Calculated properties

the reaction COOH* → CO2* + H* on Ru(0001) was studied in optB88-vdW//rev-vdW-DF2 (remark: the same calculation in rev-vdW-DF2 missed its lab check), where its activation barrier from the adsorbed reactant equals 1.03 eV.
PhSH adsorbed on amorphous HfO2 with 6.7 OH per nm² (molecular adsorbate, areal density 0.84 nm⁻²) was studied in r2SCAN+rVV10 (remark: one small patch, and a learned potential made the glass), where its net Bader charge on the adsorbate equals 0.05 e and its vacuum level shift on adsorption equals -0.18 eV.